Computed values

Crystal	Space group	Theory	Energy of mixing from YLu2F3Br6 and La2YF3Br6 in the C2/m structure [meV/atom]
LaYLuF3Br6	Cm	rev-vdW-DF2	1.777